We ran DFT (r2SCAN) on a vacancy of O next to a vacancy of O in alpha-quartz SiO2 [P3221] (net spin 1 μB at charge +3 and 0 μB at charge +2, in a metastable form at charge +2) (remark: one charge is never the lowest (negative U); an unsure charge correction; such energies were too low in their lab check) and found that its vertical emission energy if radiative (electron capture at charge +3) is 2.78 eV and its vertical photoionization energy (hole release from charge +3) is 3.83 eV.